DFT results

| formula | symmetry | case | method | root-mean-square displacement of Ge along one axis at 298 K by PBEsol [Å] |
|---|---|---|---|---|
| LaRe4Ge2 | Cmmm, orthorhombic | element: Ge | PBEsol, harmonic | 0.064 |